[vdW-DF3-opt2] Heusler Co2MnSi (Fm-3m): lattice parameter along the a axis = 5.594 Å; vs lab value: a = 5.654 Å
[r2SCAN with its own U and V] spinel ZnSc2S4, geometry optimized with r2SCAN: theoretical Eg = 1.75 eV; vs lab value: optical gap = 2.1 eV (spinel, optical absorption)